DFT results

According to rev-vdW-DF2, HfSn4Se10 (P-3m1) (-1.5% uniaxial strain along [1-100]) has a volume of 25.9 Å³/atom. At the r²SCAN level, Sr2AgBi (Pm-3m) shows a volume of 32.6 Å³/atom. According to GGA-PBEsol, triclinic Ba2 Bi1 Hf1 O6 (P-1, no. 2) (-1.6% biaxial strain in the (010) plane) has a volume of 15.1 Å³/atom. According to GGA-PBEsol, orthorhombic Ag2 Ge1 Hg1 S2 Te2 (Fmm2, no. 42) has a volume of 26.7 Å³/atom.